Calculated properties

Within r2SCAN+rVV10, CsScInTe<sub>3</sub> in P2<sub>1</sub>/m is found to have a principal component of the electric field gradient at the cesium site of 5.77 ×10²¹ V/m², an EFG asymmetry parameter η at the Cs site of 0.76, a magnitude of the Cs quadrupole coupling constant of 0.478 MHz, a frequency of the uppermost Cs NQR line of 0.096 MHz, a principal component of the electric field gradient at the scandium site of -1.11 ×10²¹ V/m² and an EFG asymmetry parameter η at the Sc site of 0.32. Within r2SCAN meta-GGA, Pd<sub>8</sub>Sn<sub>2</sub>Bi in Immm is found to have a mean Pd Bader volume of 17.3 Å3, a mean Sn Bader volume of 16.1 Å3 and a mean Bi Bader volume of 19.0 Å3. Within r2SCAN meta-GGA, La<sub>3</sub>AuGa<sub>2</sub> in P4/mmm is found to have a number of electrons in occupied 5d states per La atom of 2.2, a normalized first moment of the occupied La 5d projected density of states about E<sub>F</sub> of -2.05 eV, a number of electrons in occupied 4f states per La atom of 0.2, a normalized first moment of the occupied La 4f projected density of states about E<sub>F</sub> of -1.32 eV, a number of electrons in occupied 5d states per Au atom of 9.6 and a normalized first moment of the occupied Au 5d projected density of states about E<sub>F</sub> of -4.75 eV. Fe3Pd4 in C2/m was studied in r2SCAN meta-GGA, where its single-crystal elastic constant C44 equals 83.1 GPa, its single-crystal elastic constant C55 equals 58.6 GPa, its single-crystal elastic constant C66 equals 82.0 GPa, its single-crystal elastic constant C15 equals -22.4 GPa, its single-crystal elastic constant C25 equals -11.7 GPa and its single-crystal elastic constant C35 equals 25.3 GPa.